DFT results

Zr-doped wurtzite AlN with Zr on 6.25% of cation sites and charge-compensating vacancies on 2.08% of cation sites, (0001) film at -3% biaxial strain, one quasi-random Al44Zr3N48 cell by r2SCAN+rVV10 (remark: not checked against measurements) -> lattice constant a 3.055 Å, lattice constant c 5.060 Å